Computed values

1. theta-Al2O3 (space group C2/m), F on O's site next to Ga on Al's site, charge 0, spin 1/2, on the Al site with 4 O at a mean 1.77 Å and the O site with 3 Al at a mean 1.83 Å, about Cs symmetry, nucleus: Al with 6 O at 1.82 to 2.02 Å, 3.25 Å from the atom with the most spin, mean of 2 alike: HSE (remark: this charge is never the stable one; the isotropic part lacks core polarization) principal ²⁷Al hyperfine value (smallest in size) 20.3 MHz, principal ²⁷Al hyperfine value (middle in size) 20.7 MHz, principal ²⁷Al hyperfine value (largest in size) 23.8 MHz
2. AlN (aluminium nitride), Ta at the Al position, charge 0, spin 1, about C3v symmetry, nucleus: Al with 4 N at 1.87 to 1.91 Å, 3.31 Å from the atom with the most spin, mean of 3 alike: HSE (remark: the isotropic part lacks core polarization) principal ²⁷Al hyperfine value (smallest in size) 7.10 MHz, principal ²⁷Al hyperfine value (middle in size) 7.26 MHz, principal ²⁷Al hyperfine value (largest in size) 8.97 MHz